Calculated properties

At the r²SCAN ΔSCF on r²SCAN+rVV10 geometries level, a C atom (in CH3; bonded to 3 H, and to Ag of the surface) of the adsorbed product of the step AlMe3 → AlMe2* + Me* on clean Ag(111) (at a coverage of 0.87/nm²) (remark: its lab check passed, but had no case like this; the product may have lower forms) shows a C 1s BE (vs. E_F, one-point calibration to experiment) of 282.58 eV.
At the r²SCAN ΔSCF on r²SCAN+rVV10 geometries level, a C atom (bonded to 3 H and C; 2.9 Å above the adsorbate-free surface's top heavy atom; one of 2 alike) of intact adsorbed SiH2(NEt2)2 on bare, unpassivated NiSi(010) (space group No. 62, Pnma setting, b shortest) (at a coverage of 0.44/nm²) (remark: its lab check passed, but had no case like this; the thin slab distorts; the surface is metastable, as it has a lower form) shows a C 1s BE (vs. E_F, one-point calibration to experiment) of 284.98 eV.
At the HSE06 ΔSCF on r²SCAN+rVV10 geometries level, a C atom (in C5H7CuO2; bonded to 3 H and C; one of 2 alike) of the adsorbed product of the step O-H* + Cu(acac)2 → O-Cu(acac)* + Hacac on OH-terminated α-cristobalite SiO2(101) bearing 4.9 single Si–OH groups per square nanometer (at a coverage of 0.61/nm²) (remark: its lab check passed, but had no case like this; the product may have lower forms) shows a BE(C 1s) relative to E_vac of the surface prior to adsorption (single-line experimental calibration) of 290.93 eV.
At the r²SCAN ΔSCF on r²SCAN+rVV10 geometries level, a C atom (in C4H13HfN2O; bonded to 3 H and N; one of 4 alike) of the adsorbed product of the step O-Hf(NMe2)3* + H2O → O-Hf(NMe2)2(OH)* + HNMe2 (earlier: Hf(NMe2)4 binds at O-H and loses NMe2 as HNMe2) on am-InGaZnO4 with a surface OH concentration of 6.9 per nm² (at a coverage of 0.86/nm²) (remark: its lab check passed, but had no case like this; one small patch, and a learned potential made the glass; the surface is metastable, as it has a lower form; the product may have lower forms) shows a BE(C 1s) relative to E_vac of the surface prior to adsorption (single-line experimental calibration) of 290.57 eV.
At the HSE06 ΔSCF on r²SCAN+rVV10 geometries level, a C atom (in C4H9O; bonded to O and 3 C) of the adsorbed product of the step OH* + tBuOH → OtBu* + H2O on hydroxylated anatase TiO2(001) surface (4.7 terminal OH/nm²) (at a coverage of 0.78/nm²) (remark: the real surface's full reconstruction is left out; the product may have lower forms) shows a BE(C 1s) relative to E_vac of the surface prior to adsorption (single-line experimental calibration) of 291.91 eV.
At the HSE06 ΔSCF on r²SCAN+rVV10 geometries level, a C atom (in C3H9Si; bonded to 3 H and Si; C-Si 1.86 Å; one of 2 alike) of reacted SiMe3Cl (split into C3H9Si (on O) and Cl (on Zr)) on fluorinated monoclinic ZrO2(001), with 7.5 bridging F per nm² (coverage 0.93 per nm²) (remark: its lab check passed, but had no case like this; other products may be lower) shows a BE(C 1s) relative to E_vac of the surface prior to adsorption (single-line experimental calibration) of 289.22 eV.
At the HSE06 ΔSCF on r²SCAN+rVV10 geometries level, a C atom (in C2H6Al; bonded to 3 H and Al, and to Ga of the surface) of reacted AlMe3 (split into C2H6Al (on Ga and O) and CH3 (on Ga)) on pristine β-Ga2O3(010) (at a coverage of 0.73/nm²) (remark: its lab check passed, but had no case like this; the surface is metastable, as it has a lower form; other products may be lower) shows a BE(C 1s) relative to E_vac of the surface prior to adsorption (single-line experimental calibration) of 290.67 eV.
According to PBEsol ΔSCF on r²SCAN+rVV10 geometries, a surface C atom (bonded to 3 C, and to Cl of the adsorbate; 0.1 Å above the adsorbate-free surface's top heavy atom) beside intact adsorbed HfCl4 on clean diamond(100)-(2×1) surface with symmetric dimers (at a coverage of 0.99/nm²) (remark: its lab check passed, but had no case like this; a lower magnetic state wasn't used) has a BE(C 1s) relative to E_vac of the surface prior to adsorption (single-line experimental calibration) of 291.84 eV and a C 1s CLS relative to the substrate component of 0.78 eV.
According to PBEsol ΔSCF on r²SCAN+rVV10 geometries, a C atom (bonded to 3 H and C) of intact adsorbed BuSH on clean W(110) (at a coverage of 0.88/nm²) (remark: its lab check passed, but had no case like this; at best metastable, as a reacted form is lower; the hole is probably overscreened in this small cell) has a C 1s BE (vs. E_F, one-point calibration to experiment) of 284.89 eV.
At the PBEsol ΔSCF on r²SCAN+rVV10 geometries level, a C atom (bonded to H and 2 C, and to Ti of the surface) of intact adsorbed RuCp2 on clean (001)-oriented C54 TiSi2 surface (at a coverage of 0.64/nm²) (remark: its lab check passed, but had no case like this; the thin slab distorts; the surface is metastable, as it has a lower form; partly dissociated, with a bond stretched by over 18%; a bond of the surface opens) shows a C 1s BE (vs. E_F, one-point calibration to experiment) of 283.79 eV.
According to RPBE ΔSCF on r²SCAN+rVV10 geometries, a C atom (bonded to H, 2 C and Ir; one of 7 alike) of intact adsorbed (1,5-cyclooctadiene)(ethylcyclopentadienyl)iridium on (2×2)-O_fcc/Ir(111) at θ_O = 0.25 (at a coverage of 0.98/nm²) (remark: its lab check passed, but had no case like this; the hole is probably overscreened in this small cell; a charge-transfer final state, so the main line may lie higher) has a C 1s BE (vs. E_F, one-point calibration to experiment) of 284.67 eV.
According to HSE06 ΔSCF on r²SCAN+rVV10 geometries, a C atom (in C4F4; bonded to 2 C, and to Hf of the surface) of reacted hexafluorobutadiene (split into C4F4 (on Hf and O) and 2 × F (on Hf)) on clean monoclinic HfO2(001) slab (at a coverage of 0.95/nm²) (remark: its lab check passed, but had no case like this; the surface is metastable, as it has a lower form; other products may be lower; less sure, as electrons probably drifted into a level that the hole pulls down) has a BE(C 1s) relative to E_vac of the surface prior to adsorption (single-line experimental calibration) of 290.27 eV.
According to PBEsol ΔSCF on r²SCAN+rVV10 geometries, a C atom (in C8H23N2Si; bonded to 2 H, N and C; C-N 1.50 Å, C-C 1.51 Å; one of 2 alike) of reacted SiH2(NEt2)2 (turned into C8H23N2Si (with H from the slab, on Ru)) on Ru(0001) surface with a monolayer of hydrogen adsorbed at fcc hollow sites (at a coverage of 0.63/nm²) (remark: its lab check passed, but had no case like this; other products may be lower) has a C 1s BE (vs. E_F, one-point calibration to experiment) of 286.55 eV.
According to r²SCAN ΔSCF on r²SCAN+rVV10 geometries, a C atom (bonded to 3 H and C; C-C 1.52 Å; one of 2 alike) of intact adsorbed Ti(OiPr)4 on clean Cu(111) (at a coverage of 0.67/nm²) (remark: its lab check passed, but had no case like this; the hole is probably overscreened in this small cell; a charge-transfer final state, so the main line may lie higher) has a C 1s BE (vs. E_F, one-point calibration to experiment) of 286.48 eV.
At the HSE06 ΔSCF on r²SCAN+rVV10 geometries level, a C atom (in C3H10NOSn; bonded to 3 H and Sn) of the adsorbed product of the step O-SnMe(NMe2)2* + H2O → O-SnMe(NMe2)(OH)* + HNMe2 (earlier: SnMe(NMe2)3 binds at O-H and loses NMe2 as HNMe2) on hydroxylated (0001) surface of wurtzite ZnO with 5.6 bridging OH groups per nm² (at a coverage of 0.92/nm²) (remark: its lab check passed, but had no case like this; the slab has an unscreened polarization field; the slab's own field lowers the top's lines by roughly 0.2 eV against the substrate's; the product may have lower forms) shows a BE(C 1s) relative to E_vac of the surface prior to adsorption (single-line experimental calibration) of 287.81 eV.
According to r²SCAN ΔSCF on r²SCAN+rVV10 geometries, a C atom (in C5H7O2; bonded to H and 2 C) of the adsorbed product of the step Cu(acac)2 → Cu(acac)* + acac* on clean Al(111) (at a coverage of 0.91/nm²) (remark: its lab check passed, but had no case like this; the product may have lower forms) has a C 1s BE (vs. E_F, one-point calibration to experiment) of 284.38 eV.
At the PBEsol ΔSCF on r²SCAN+rVV10 geometries level, a C atom (in CH3; bonded to 3 H, and to Si of the surface) of reacted SiMe3(NHSiMe3) (split into C5H16NSi2 (on N and Si) and CH3 (on Si)) on pristine β-Si3N4(0001) (at a coverage of 0.67/nm²) (remark: its lab check passed, but had no case like this; the surface is metastable, as it has a lower form; other products may be lower) shows a BE(C 1s) relative to E_vac of the surface prior to adsorption (single-line experimental calibration) of 289.10 eV.
According to PBEsol ΔSCF on r²SCAN+rVV10 geometries, a C atom (bonded to H and 2 C; one of 5 alike) of intact adsorbed aniline on clean In0.5Ga0.5As(110) (at a coverage of 0.69/nm²) (remark: its lab check passed, but had no case like this; the alloy is an ordered stand-in) has a BE(C 1s) relative to E_vac of the surface prior to adsorption (single-line experimental calibration) of 289.70 eV.
At the RPBE ΔSCF on r²SCAN+rVV10 geometries level, a C atom (bonded to 3 H and C; one of 2 alike) of intact adsorbed Ru(EtCp)2 on clean c-TaN(100) with a distorted structure (at a coverage of 0.65/nm²) (remark: its lab check passed, but had no case like this; the thin slab distorts; the surface is metastable, as it has a lower form; a lower magnetic state wasn't used; partly dissociated, with a bond stretched by over 18%; the slab is probably too thin, so it may be 0.4 eV off; a bond of the surface opens; the hole is probably overscreened in this small cell; a charge-transfer final state, so the main line may lie higher) shows a C 1s BE (vs. E_F, one-point calibration to experiment) of 285.88 eV.
According to PBEsol ΔSCF on r²SCAN+rVV10 geometries, a C atom (in C5H5Mg; bonded to H and 2 C; one of 2 alike) of the adsorbed product of the step N-H* + MgCp2 → N-Mg(C5H5)* + CpH on AlN(10-10), with one NH2 on each top Al and one H on each top N (coverage 1.08 per nm²) (remark: its lab check passed, but had no case like this; the product may have lower forms) has a BE(C 1s) relative to E_vac of the surface prior to adsorption (single-line experimental calibration) of 288.37 eV.
According to HSE06 ΔSCF on r²SCAN+rVV10 geometries, a C atom (in C5H7O2; bonded to H and 2 C, and to C of the surface) of reacted acetylacetone (enol) (split into C5H7O2 (on C and Si) and H (on C)) on bare 4H-polytype SiC(11-20) (at a coverage of 0.93/nm²) (remark: other products may be lower) has a BE(C 1s) relative to E_vac of the surface prior to adsorption (single-line experimental calibration) of 289.80 eV and a C 1s CLS relative to the substrate component of 1.90 eV.
According to HSE06 ΔSCF on r²SCAN+rVV10 geometries, a C atom (in C2H5; bonded to 3 H and C) of reacted ZnEt2 (split into C2H5Zn (on Cu and O) and C2H5O (with O from the slab, with no bond to the surface)) on bare Cu2O(111) (coverage 0.81 per nm²) (remark: its lab check passed, but had no case like this; another termination may be more stable; the surface is metastable, as it has a lower form; includes a rearrangement of the slab; other products may be lower) has a BE(C 1s) relative to E_vac of the surface prior to adsorption (single-line experimental calibration) of 290.48 eV.
At the RPBE ΔSCF on r²SCAN+rVV10 geometries level, a C atom (in CH3In; bonded to 3 H and In) of reacted InMe3 (split into CH3In (on Pt) and 2 × CH3 (on Pt)) on bare Pt(111) (coverage 0.94 per nm²) (remark: its lab check passed, but had no case like this; other products may be lower; a charge-transfer final state, so the main line may lie higher) shows a C 1s BE (vs. E_F, one-point calibration to experiment) of 283.73 eV.
At the r²SCAN ΔSCF on r²SCAN+rVV10 geometries level, a C atom (bonded to 3 H and O; one of 4 alike) of intact adsorbed Ti(OMe)4 on Si(100)-(2×1), with one OH and one H on each dimer, and every OH on the same side of the row (coverage 0.85 per nm²) (remark: its lab check passed, but had no case like this; the surface is metastable, as it has a lower form; at best metastable, as a reacted form is lower) shows a BE(C 1s) relative to E_vac of the surface prior to adsorption (single-line experimental calibration) of 291.09 eV.
At the PBEsol ΔSCF on r²SCAN+rVV10 geometries level, a C atom (in CHO2; bonded to H and 2 O) of reacted HCOOH (split into CHO2 (on In) and H (on O)) on surface-hydroxylated bixbyite-structured In2O3(111) bearing 3.4 bridge-bonded OH per nm² (at a coverage of 0.56/nm²) (remark: other products may be lower; less sure, as electrons probably drifted into a level that the hole pulls down) shows a BE(C 1s) relative to E_vac of the surface prior to adsorption (single-line experimental calibration) of 292.84 eV.
According to PBEsol ΔSCF on r²SCAN+rVV10 geometries, a C atom (in a molecule with no bond to the surface; bonded to 3 H and C; one of 3 alike) of intact adsorbed tBuCOOH on hydroxylated α-Al2O3(0001) termination with 15.3 μ-OH/nm² (at a coverage of 0.73/nm²) has a BE(C 1s) relative to E_vac of the surface prior to adsorption (single-line experimental calibration) of 289.73 eV.
At the r²SCAN ΔSCF on r²SCAN+rVV10 geometries level, a C atom (in C4H10AlO; bonded to H, O and 2 C) of the adsorbed product of the step O-H* + AlMe2(OiPr) → O-AlMe(OiPr)* + CH4 on am-Ta2O5 with a surface OH concentration of 4.7 per nm² (at a coverage of 0.79/nm²) (remark: its lab check passed, but had no case like this; one small patch, and a learned potential made the glass; the surface is metastable, as it has a lower form; the product may have lower forms) shows a BE(C 1s) relative to E_vac of the surface prior to adsorption (single-line experimental calibration) of 290.80 eV.
At the HSE06 ΔSCF on r²SCAN+rVV10 geometries level, a C atom (in C5H16NSi, which has no bond to the surface; bonded to 3 H and Si; one of 3 alike) of reacted SiMe3(NMe2) (turned into C5H16NSi (with H from the slab, with no bond to the surface)) on zinc-blende ZnS(110) with one H2S per top-layer Zn, one third dissociated to SH + H (at a coverage of 0.82/nm²) (remark: its lab check passed, but had no case like this; the surface is metastable, as it has a lower form; other products may be lower) shows a BE(C 1s) relative to E_vac of the surface prior to adsorption (single-line experimental calibration) of 290.54 eV.
At the HSE06 ΔSCF on r²SCAN+rVV10 geometries level, a C atom (bonded to N and 2 C; one of 2 alike) of intact adsorbed benzotriazole on clean Ge(100)-p(2×2) with buckled dimers (at a coverage of 0.78/nm²) (remark: its lab check passed, but had no case like this; less sure, as electrons probably drifted into a level that the hole pulls down) shows a BE(C 1s) relative to E_vac of the surface prior to adsorption (single-line experimental calibration) of 291.41 eV.
At the HSE06 ΔSCF on r²SCAN+rVV10 geometries level, a C atom (in C5HF6O2, which has no bond to the surface; bonded to 3 F and C; one of 2 alike) of reacted hexafluoroacetylacetone (enol) (split into C5HF6O2 (with no bond to the surface) and H (on O)) on GaN(0001), with OH on three in four of the top Ga atoms and H2O on the rest (coverage 0.95 per nm²) (remark: its lab check passed, but had no case like this; the slab has an unscreened polarization field; the surface is metastable, as it has a lower form; the slab's own field lowers the top's lines by roughly 0.2 eV against the substrate's; other products may be lower) shows a BE(C 1s) relative to E_vac of the surface prior to adsorption (single-line experimental calibration) of 297.32 eV.
According to r²SCAN ΔSCF on r²SCAN+rVV10 geometries, a C atom (bonded to 2 C, and to Ru of the surface) of intact adsorbed dicobalt hexacarbonyl tert-butylacetylene on clean RuAl(110) (at a coverage of 1.00/nm²) (remark: its lab check passed, but had no case like this; partly dissociated, with a bond stretched by over 18%; at best metastable, as a reacted form is lower) has a C 1s BE (vs. E_F, one-point calibration to experiment) of 283.74 eV.
According to PBEsol ΔSCF on r²SCAN+rVV10 geometries, a C atom (bonded to 3 H and Si; one of 3 alike) of intact adsorbed SiMe3F on clean Mo(110) (at a coverage of 0.89/nm²) (remark: its lab check passed, but had no case like this; at best metastable, as a reacted form is lower; the hole is probably overscreened in this small cell) has a C 1s BE (vs. E_F, one-point calibration to experiment) of 284.45 eV.